DFT-HSE06 run on AgSF [P-1] finished: computed bandgap energy = 0.00 eV
DFT-HSE06 run on C14H14O2S2 [C2/c] finished: computed bandgap energy = 3.95 eV
DFT-HSE06 run on CdNaRbCl4 [P21/m, #11] finished: computed bandgap energy = 5.18 eV
DFT-r2SCAN run on BiGaIn4 [P4/mmm, #123] finished: computed bandgap energy = 0.00 eV
DFT-HSE06 run on K2NaNbOF5 [I4mm] finished: computed bandgap energy = 3.27 eV
DFT-HSE06 run on PrBr3 [P63/m, #176] (remark: 4f levels left out) finished: computed bandgap energy = 4.50 eV
DFT-HSE06 run on AgAs [P212121, #19] finished: computed bandgap energy = 0.00 eV
DFT-HSE06 run on YRhF7 [P21/c] finished: computed bandgap energy = 2.34 eV
DFT-HSE06 run on LiNaPo [P4/nmm, #129] finished: computed bandgap energy = 1.95 eV
DFT-HSE06 run on BaZn2P2O8 [R-3, #148] finished: computed bandgap energy = 6.13 eV
r²SCAN+rVV10 run on AgK2Cs3Cl6 [C2/m, #12] finished: computed bandgap energy = 3.71 eV
DFT-HSE06 run on CaTlKCl6 [P-31c, #163] finished: computed bandgap energy = 3.88 eV
DFT-r2SCAN run on CoZrSc4 [P4/mmm, #123] finished: computed bandgap energy = 0.00 eV
DFT-HSE06 run on AmLi3Br6 [C2, #5] finished: computed bandgap energy = 2.43 eV
DFT-HSE06 run on NaLiTa2Se4 [P-3m1] finished: computed bandgap energy = 0.94 eV
DFT-HSE06 run on Ti3Mn5Ca7SrO23 [P1, #1] finished: computed bandgap energy = 0.00 eV
DFT-r2SCAN run on Zn2Tl2Si8O19 [C2, #5] finished: computed bandgap energy = 4.50 eV
DFT-HSE06 run on wolframite-type VInO4 finished: computed bandgap energy = 3.04 eV
DFT-HSE06 run on PaMgSrN3 [P21/m, #11] finished: computed bandgap energy = 3.08 eV
DFT-HSE06 run on Mo2CuBa2F14 [C2/c, #15] finished: computed bandgap energy = 2.56 eV
DFT-HSE06 run on Pu2AcCs2O7 [P1, #1] finished: computed bandgap energy = 2.31 eV
DFT-HSE06 run on HoLa2Tl3Se6 [C2/m, #12] (remark: 4f levels left out) finished: computed bandgap energy = 1.86 eV
DFT-HSE06 run on Ag2Te3 [R-3m] finished: computed bandgap energy = 0.00 eV
DFT-r2SCAN run on Zn9Pd2Mg3 [Immm, #71] finished: computed bandgap energy = 0.00 eV
r²SCAN+rVV10 run on NaMgAuTe2 [P2/c] finished: computed bandgap energy = 1.51 eV
DFT-HSE06 run on Ca2VO4Br [Pbcm] finished: computed bandgap energy = 4.15 eV
DFT-HSE06 run on Fe3YBa2O8 [P4/mmm, #123] finished: computed bandgap energy = 2.46 eV
DFT-HSE06 run on V2Se [C2/m, #12] finished: computed bandgap energy = 0.00 eV
DFT-HSE06 run on Sc3SbTe2 [C2/c, #15] finished: computed bandgap energy = 0.00 eV
DFT-r2SCAN run on Zn5Ir2Sr [Immm, #71] finished: computed bandgap energy = 0.00 eV
DFT-r2SCAN run on SnNb4C2Se [P-6m2, #187] finished: computed bandgap energy = 0.00 eV
DFT-HSE06 run on CoMg30BiO32 [P4/mmm, #123] finished: computed bandgap energy = 2.48 eV